First-principles data

Cr2MnGe (space group #123)
functional: r2SCAN
magnetic moment: 0.7 Bohr magnetons per atom